Simulation summary

crystal & symmetry & method & computed energy band gap [eV] \\
\hline
InGaBr4 & P2/c & DFT-r2SCAN & 3.18 \\